Computed values

Ge(100)-(2×1) surface with one OH and one H per dimer (all OH on the same side of the dimer row), etch step (*Ge)2(*GeH)Ge(OH) + HF(g) + HF(g) → (*Ge)(*GeH)GeF(OH) + *GeH + HF(g) (HF breaking the Ge-Ge back bond, with a second HF as the proton's relay), reacting Ge with initial Ge–O 1.80 Å and Ge–Ge 2.44, 2.45, 2.52 Å, 2.44 Å bond cleaved, 1.28 nm² supercell by HSE06-D3(BJ)//r2SCAN+rVV10 (remark: its k-points omit Γ, so the gap may be too wide) => calculated initial thin-slab band gap including surface states 1.77 eV, slab valence band maximum (VBM) including surface states, relative to vacuum, before reaction -5.31 eV, energy of the lowest unoccupied state of the initial slab, referenced to vacuum -3.54 eV, calculated thin-slab E_gap incl. surface states after reaction and desorption of any volatile product 1.79 eV, slab HOMO energy vs. vacuum after reaction, with any gas-phase product removed -5.67 eV, lowest unoccupied orbital energy ε_LUMO of the slab relative to E_vac (post-step, any volatile product removed) -3.89 eV
Hf(NMe2)4 adsorbed on GaN(0001), with three F for every four top Ga atoms, 0.95 intact molecules per nm² by RPBE-D3//r2SCAN+rVV10 (remark: not checked against measurements; partly dissociated, with a bond stretched by over 18%; the slab has an unscreened polarization field; a bond of the surface opens) => E_ads (negative for stable adsorption) -4.30 eV
hydroxylated monoclinic HfO2(001), with 7.6 bridging OH per nm², surface O atom (bonded to H and 2 Hf, and to Hf of the adsorbate; 0.2 Å above the adsorbate-free surface's top heavy atom) beside the adsorbed product of the step O-HfCl3* + H2O → O-HfCl2(OH)* + HCl (earlier: HfCl4 binds at O-H and loses Cl as HCl), coverage 0.95 per nm² by PBEsol ΔSCF on r2SCAN+rVV10 geometries (remark: its lab check passed, but had no case like this; the product may have lower forms) => O 1s binding energy (referenced to the vacuum level of the adsorbate-free surface, calibrated to one measured line) 537.25 eV, O 1s CLS relative to the substrate component 1.85 eV
α-cristobalite SiO₂(101) slab with single (Q3) silanols at a coverage of 4.9 nm⁻², C atom (in a molecule with no bond to the surface; bonded to N and 3 C; one of 2 alike) of intact adsorbed W(NtBu)2(NMe2)2, adsorption density 0.61 nm⁻² by r2SCAN on r2SCAN+rVV10 geometries => Bader charge on C in the ground state 0.44 e, net Bader charge of the core-ionized carbon atom, core-hole charge included -0.68 e, screening electrons gained by the adsorbate with the core hole (Bader count, which overstates charge transfer) 0.05, highest minus lowest initial-state C 1s core-level shift (CLS) among like atoms 0.26 eV
the reaction ScI3(g) + 5/6 Si3H8(g) → ScSi(s) + 3/2 SiI2(g) + 10/3 H2(g) by ωB97M(2) with measured sublimation enthalpies and rev-vdW-DF2's formation energy of the solid (remark: the same calculation in ωB97M-V missed its lab check) => ΔH_r at 298 K 1.95 eV
rhenium solute at the Σ5 (210)[001] coincidence-site-lattice symmetric tilt boundary in bcc tungsten, solute concentration at the boundary of 1 atom/0.90 nm² by r2SCAN (remark: this method missed its lab check) => min E_seg vs. substitutional solute in bulk W (E_seg < 0: segregation favored) -0.57 eV
adsorbate-free RuAl(110), ordered monolayer of the amine C10H6F17N (R-NH2 → RNH2*, R = 1H,1H,2H,2H-perfluorodecyl) by rev-vdW-DF2 (remark: not checked against measurements; r2SCAN+rVV10's magnetism here may be an artefact; a small difference, which magnifies errors) => grafting energy per additional molecule between grafting densities of 2.28 and 2.66 nm⁻² (negative = favourable) -1.2 eV, grafting energy per additional molecule between grafting densities of 2.66 and 3.19 nm⁻² (negative = favourable) -1.9 eV
reaction Al(C2H5)3Cl* + TiCpCl2* → Ti(C2H5)CpCl2* + Al(C2H5)2Cl* on Al-terminated Al3Ti(110) by harmonic transition-state theory on rev-vdW-DF2 (remark: this method missed its lab check on barriers; only an estimate, as no saddle converged) => log₁₀(k_1/s⁻¹), forward step, per site with θ = 1 for each adsorbed reactant, T = 200 °C -6.1, log₁₀(k_1/s⁻¹), forward step, per site with θ = 1 for each adsorbed reactant, T = 300 °C -3.0, log₁₀(k_1/s⁻¹), forward step, per site with θ = 1 for each adsorbed reactant, T = 400 °C -0.7
O interstitial near the amorphous HfO₂/amorphous In₂O₃ interface, 2.5 Å from interface 1 in a-HfO₂, coordinated by 2 Hf and 1 O in the +2 charge state and by 3 Hf in the -2 charge state by HSE06 (remark: one site in one model; includes a wider rearrangement of the stack; the defect moves or rebonds away from this site; not converged with the cell's size; its depth differs with its charge; this method missed its lab check; includes rebonding) => 1D configuration coordinate offset ΔQ, charge states +2/-2 35.3 amu^½ Å
Ga diffusion along the Σ7 (21-30)[0001] symmetric tilt grain boundary in hcp Ru by PBEsol (remark: the same calculation in r2SCAN missed its lab check; may depend on the cell's width) => Q ∥ [0001] (incl. any defect formation) 2.60 eV, minimum activation energy over directions, referenced to bulk diffusion -2.33 eV, Q_gb,min − Q_bulk + E_seg -3.29 eV
nitrogen on the oxygen site near the Al₂O₃/GaN(0001) interface, amorphous Al₂O₃ on GaN(0001̄) (N face), interface no. 2, 4.6 Å from the interface into the Al₂O₃, site with 3 Al nearest neighbours by HSE06 (remark: one site in one model; this method missed its lab check) => Fermi contact coupling of 14N at the atom carrying the most spin, charge state 0 26.9 MHz
adsorbed AlH(CH₃) on the Al-terminated (110) surface of Al₃Ta at a preadsorbed Al coverage of 17.2 atoms nm⁻², supercell area of 1.4 nm² by r2SCAN+rVV10//rev-vdW-DF2 (remark: the same calculation in rev-vdW-DF2 missed its lab check on clean surfaces) => ΔE_form with Al(s) and CH₄(g) as reference states 0.24 eV, adsorption energy penalty vs. the clean surface (positive = weaker binding) 0.23 eV
wurtzite AlN (P63mc), Ge on Al's site next to a vacancy of Al, charge +1, spin 3/2, about Cs symmetry, nucleus: N with 3 Al at 1.88 Å, 3.48 Å from the atom with the most spin by HSE06 => ¹⁴N A-tensor eigenvalue of smallest magnitude -3.38 MHz, ¹⁴N A-tensor eigenvalue of intermediate magnitude -3.41 MHz, A(¹⁴N) principal value (largest in magnitude) 33.2 MHz, part of the ¹⁴N hyperfine constant a_iso due to core-electron spin polarization -12.2 MHz
MgF₂(110) slab, reaction Mg(dmae)2* → Mg vacancy + Mg(dmae)2(g) (dmae = 2-dimethylaminoethoxide) at a top Mg atom (originally bonded to 5 F), 1.58 nm² supercell by ωB97M-V//r2SCAN+rVV10 (remark: not checked against measurements; a state may be metastable) => desorption energy of the etching product 6.37 eV
H at the coincidence-site interface formed by Cu(111) and wurtzite-type AlN(0001) with Al termination, solute coverage 1 atom per 0.72 nm², 13:9 coincidence cell, 13.9° rotation, AlN strained -2.2% and -2.2% by r2SCAN (remark: not checked against measurements; an idealized interface, with no sites tried inside the AlN; the conductor would break within itself first; includes a transfer of charge that parted faces wouldn't have) => free-surface segregation energy (interstitial, bulk Cu reference, solute on the AlN fracture face, negative = binding) -1.57 eV
amorphous Ga-Zn oxide (Ga:Zn = 2:1), O atom (bonded to 2 Ga and 1 Zn; 3.47 Å from the defect) at an O vacancy (charge +2; the missing O was bonded to 2 Ga and 1 Zn; nearest metals Zn at 2.6 Å, Zn at 3.0 Å, Ga at 3.1 Å, Ga at 3.2 Å and Ga at 3.6 Å) by LAK on r2SCAN geometries (remark: such values missed their lab check; a learned potential made the glass) => ¹⁷O C_Q 5.01 MHz
bare Ir(111), band of the symmetric W-Cl stretch of Cl bonded to Ir and W (one mode per cell) at the reacting site after the step WCl5 → WCl4* + Cl*, 1.0 nm² cell by rev-vdW-DF2 (remark: not checked against measurements; the product may have lower forms) => infrared intensity per cell for polarization perpendicular to the surface 0.7 km/mol
In-Zn-O in the amorphous phase (In:Zn at. ratio 5:1), O atom (bonded to 3 In; 3.48 Å from the defect) at interstitial H (charge +1; as a hydroxyl; nearest metals In at 2.5 Å, In at 2.6 Å, In at 2.7 Å, In at 2.8 Å and Zn at 2.9 Å) by r2SCAN (remark: not checked against measurements; a learned potential made the glass; without the cell's charged background, about 0.2 eV higher per unit of positive charge; with the core hole its sign may differ) => O 1s binding energy shift without final-state effects, relative to the O average in the defect-free film 0.21 eV, ΔE_B(O 1s, initial state) with respect to the same site in the defect-free cell 0.08 eV
gaseous InMeBr2, name: dibromo(methyl)indium by binary-encounter-Bethe (BEB) theory on G0W0 levels//ωB97X-D3(BJ) (remark: this method missed its lab check) => peak electron-impact total ionization cross section (TICS) 15.8 Å²
Si(001)-2×1 surface without adsorbates, band of the symmetric Ge-H stretch of GeH2 bonded to two Ge (one mode per cell) at the reacting site after the step Ge2H6(g) → Ge2H5* + H* (at the two atoms of one dimer (bare Si and bare Ge)), 2.4 nm² surface cell by rev-vdW-DF2 (remark: the product may have lower forms) => average interatomic distance in the bonds that stretch 1.547 Å
CaF2 (Fm-3m), Cu migration by the interstitial mechanism, path: the lowest for long-range travel, charge +2 by r2SCAN (remark: not checked against measurements) => migration energy barrier 2.06 eV
Al(100) without adsorbates, recoil ejection of Al from the surface, Al launched straight out along the surface normal, E_recoil = 12.36 eV, 12×Al-Al bonds, 2.03 Å under the highest atom, A = 1.27 nm², T = 0 K, one run by r2SCAN molecular dynamics => maximum attractive force on the departing Al atom 6.11 eV/Å, upward displacement of the Al atom at maximum force 1.25 Å, ejection angle from the surface normal as the Al clears the surface 0 deg, lateral KE of the ejected Al as it comes clear 0.00 eV, kinetic energy in the slab upon escape of the aluminum atom 2.11 eV, maximum atomic displacement in the slab as the Al atom clears the surface 2.10 Å
elementary step BBr₃* + * → BBr₂* + Br* on Mo(111) by r2SCAN+rVV10//rev-vdW-DF2 (remark: not checked against measurements) => reaction energy for separately adsorbed reactants and products -0.82 eV
Co2 cluster adsorbed on the clean (1̄11) surface of monoclinic ZrO₂, most favorable adsorption geometry found, cluster unreacted with the surface by r2SCAN+rVV10 (remark: this method missed its lab check) => cohesive energy per atom of the adsorbed cluster, including its bonding to the surface, vs. free atoms (positive = bound) 2.73 eV
θ-Al₂O₃, N–N defect pair (N_O–N_O), charge +1, spin 1/2, on the O site with 3 Al at a mean 1.79 Å and the O site with 3 Al at a mean 1.79 Å, about C2h symmetry, nucleus: Al with 5 O at 1.85 to 2.00 Å and 1 N at 2.04 Å, 2.04 Å from the atom with the most spin, mean of 2 alike by r2SCAN on HSE06 geometries (remark: this charge is never the stable one; the isotropic part lacks core polarization) => a_iso(²⁷Al) -13.1 MHz, ²⁷Al anisotropic hyperfine constant b (A∥ = a + 2b) 0.41 MHz
zircon (ZrSiO₄), Y incorporated on the Zr sublattice, spin magnetic moments of 2 and 1 μB in charge states +1 and 0, respectively by HISS (remark: such values missed their lab check) => effective phonon energy ħΩ in charge state +1, along the +1/0 configuration coordinate 38 meV, energy released on relaxing charge state 0 from the equilibrium geometry of charge state +1 to its own 1.56 eV, mean number of phonons emitted (Huang–Rhys factor) on relaxing in charge state 0 from the charge +1 geometry 32, effective phonon energy ħΩ in charge state 0, along the +1/0 configuration coordinate 44 meV, PL FWHM (0 K, electron capture, initial charge +1) 0.67 eV
gaseous SiMe(NH2)2, name: diamido(methyl)silicon by binary-encounter-Bethe (BEB) theory on G0W0 levels//ωB97X-D3(BJ) (remark: not checked against measurements) => position of the maximum in the electron ionisation cross-section 70 eV
second intermediate in the aqueous cleavage of the Si-H bond of Si(OSiH3)2(SiH3)-H (a cluster model of silicon's native oxide) by OH⁻ with N(CH3)4⁺, 3 further explicit waters, etchant at 1 mol/L, its parts already together, associative path; at this point: with the bond broken and a new group on the center by ωB97M-V/SMD//B3LYP-D4 => net atomic charge of the silicon centre from intrinsic atomic orbitals 1.53 e, IAO atomic charge on the departing H atom -0.50 e
NbC (#225), Ni diffusing interstitially by PBEsol on r2SCAN geometries (remark: not checked against measurements; the ideal crystal is unstable in this method) => E_m (3D) 2.61 eV, dissolution energy of Ni at the rate-limiting saddle point (reference: bulk nickel) 6.44 eV
Ni(111) with an adatom, reaction Ni* + 2 CO(g) → Ni(CO)2(g) at the added Ni atom (originally bonded to 3 Ni), 1.30 nm² cell by RPBE//r2SCAN+rVV10 (remark: not checked against measurements) => overall energy of reaction per atom etched -1.21 eV
ordered In₀.₅Al₀.₅P (#115), W interstitial by r2SCAN with HSE06 band edges (remark: a lower state may be missing; a charge may not be stable) => highest stable charge state 4 e
a-InGaZnO (In:Ga:Zn = 1:1:2), O atom (neighbours Ga at 1.85 Å (which has 4 O), Ga at 1.87 Å (4 O), Zn at 1.89 Å (4 O); 3.71 Å from the defect) at an O vacancy (charge 0; the missing O was bonded to 2 Ga and 1 Zn; nearest metals Zn at 1.5 Å, Ga at 1.8 Å, Ga at 2.1 Å, Zn at 3.1 Å and Zn at 3.3 Å) by r2SCAN with a full core hole (remark: such values missed their lab check; a learned potential made the glass; includes a lasting rearrangement of the glass) => O K-edge NEXAFS onset shift referenced to the same atom without the defect -0.08 eV, ΔE_centroid (O K-edge XAS, relative to the same atom without the defect) 0.37 eV